DFT results

When TlFeF4 in C2/c is calculated with HSE, the maximum absolute local magnetic moment on Fe (atomic-sphere integration) is 4.07 μB and the maximum absolute local magnetic moment on F (atomic-sphere integration) is 0.11 μB. When monoclinic KScGe2O6 in C2/c is calculated with r²SCAN, the electron m* at 11° relative to the a–b plane normal is 0.46 m_e, the electron effective mass along a direction 11° from [100] is 0.55 m_e and the conduction-band effective mass along b is 0.78 m_e. When monoclinic K2ZrBr4Cl2 in C2/m is calculated with r2SCAN+rVV10, the centre of gravity of the occupied Cl 3p states with respect to the top of the valence band is -1.94 eV. When tetragonal intermetallic YMg4Ni2 in P4_2/mnm is calculated with r²SCAN, the D(EF) is 0.56 per eV per atom.